Compound; Symmetry; System; Theory; Result
A15 Mo3Si; Pm-3n; Fe substituting for Si, 1 in 8; r2SCAN+rVV10; "density of states within about 0.4 eV of the Fermi energy 0.492 states/eV per atom; spin polarisation near the Fermi level -8.12 %; cell spin magnetic moment 3.204 μ_B; highest spin magnetic moment among all atomic sites 2.911 μ_B"
K2LaReN4; I-4; (100) face, 6.1 Å thin film; PBEsol; CBM depth below vacuum 0.73 eV